r²SCAN ΔSCF run on amorphous In2O3, In atom (neighbours O at 2.11, 2.13, 2.16, 2.17 and 2.30 Å; H at 1.89 Å; nearest metal In at 3.16 Å; 1.89 Å from the defect) at interstitial H (charge -1; as H on metal; nearest metals In at 1.9 Å, In at 2.0 Å, In at 2.9 Å, In at 3.1 Å and In at 3.1 Å) (remark: not checked against measurements; a learned potential made the glass; usually not the lowest form at this charge; without the cell's charged background, about 0.2 eV higher per unit of positive charge) finished: In 3d XPS binding energy shift vs. the mean over In atoms in the defect-free film = -0.30 eV